{"compound": "H2O + SiF(OH)2(OSiH3) → SiH3(OH) + SiF(OH)3 (in water)", "system": "undissociated solutes at 1 mol L⁻¹ in pure water, no explicit solvent molecules", "method": "PBE0-D3(BJ)/SMD//B3LYP-D4", "remark": "checked against only a few measurements", "Gibbs energy of reaction at 25 °C [kJ/mol]": 3.8}